Calculated properties

We ran r2SCAN on NiMn2O4 in Imma and found that its shear modulus is 57 GPa and its Young's modulus is 154 GPa. When tetragonal NbMnPd6 in P4/mmm, No. 123 is calculated with r2SCAN, the surface energy of the lowest termination of the easiest face is 1.55 J/m² and the work function of the lowest termination of the easiest face is 4.37 eV.